Calculated properties

Q: What does r2SCAN+U+rVV10 give for Mn4Sr7O15 [P2_1/c, #14]?
A: The bulk modulus K is 122 GPa.

Task: estimate the r2SCAN+rVV10 result for Zn3CdMg8Te12 [P1, #1].
Answer: E_f -0.85 eV per atom

Q: What does r²SCAN give for Co16Ti7SrGe8 [Fm-3m, #225]?
A: The E_f is -0.37 eV per atom.

Q: What does r2SCAN+rVV10 give for the (211) CrTa2B2 surface [P4/mbm, #127] (no spin)?
A: The surface energy σ is 4.10 J m-2.

Task: estimate the an optimally tuned hybrid (PBE-based, with a spin-orbit correction) result for KGeIO6 [P312, #149].
Answer: calculated smallest vertical gap minus fundamental gap at the optimally tuned hybrid level 0.11 eV

Task: estimate the r2SCAN+rVV10 result for vanadium(III) bromide [R-3, #148].
Answer: exfoliation energy 13.3 meV Å⁻² and exfoliation energy E_exf (dispersion term omitted) 2.28 meV Å⁻²

Task: estimate the HSEsol result for Ga2Cu2Te3Se [C2, #5].
Answer: E_f -0.45 eV per atom

Task: estimate the r²SCAN result for Al32O [P-43m, #215] (no spin).
Answer: E_f -0.11 eV per atom

Q: What does learned potential, on a structure that it relaxed and DFT didn't give for the (001) MoScO2 surface [P2/c, #13] (slab: large)?
A: The E_ads(N) from an ML potential on its own relaxed geometry without DFT relaxation is -1.63 eV, the E_ads(O) from an ML potential on its own relaxed geometry without DFT relaxation is -1.80 eV and the E_ads(N) − E_ads(O) from an MLIP (MLIP-relaxed structure, no DFT relaxation) is 0.17 eV.

Task: estimate the r2SCAN+rVV10 result for ZrBa4As4 [P-43n, #218].
Answer: modulus of elasticity in shear 18 GPa and Young's modulus of elasticity 47 GPa

Q: What does r²SCAN give for CaSe3 [P-42_1m, #113]?
A: The atomic volume is 24.2 A^3/atom.

Q: What does r2SCAN+U give for TaFe3Ba3Si2O14 [P321, #150] (remark: the magnetic order is undecided)?
A: The magnetic moment per atom is 0.22 μB/atom.